Q: What does r²SCAN give for hcp magnesium (#194)?
A: The ρλ product along [001] is 9.710 10⁻¹⁶ Ω m².

Task: estimate the r²SCAN+SOC result for Al2Mo (#191).
Answer: ΔE_f -0.2 eV atom⁻¹